{"compound": "LaPCl", "space_group": "P2_1/c", "method": "r2SCAN+rVV10", "energy above competing phases [meV/atom]": 81}